Calculated properties

Cu3Se2TaTe2 [F-43m, No. 216] (temperature: 900, doping: 19) was studied in r2SCAN's bands with HSE06's correction to the gap (with spin-orbit coupling), where its calculated band gap with spin-orbit coupling, negative for an overlap equals 2.02 eV.

Within r2SCAN's bands with HSE06's correction to the gap (with spin-orbit coupling), Ca6CuNSn2 [Fm-3m, No. 225] (temperature: 600, doping: 19) is found to have a calculated band gap with spin-orbit coupling, negative for an overlap of 0.79 eV.

Cs2NiTe2 [Pbam, No. 55] (temperature: 600, doping: 21) was studied in r2SCAN's bands with HSE06's correction to the gap (with spin-orbit coupling), where its calculated band gap with spin-orbit coupling, negative for an overlap equals 1.84 eV.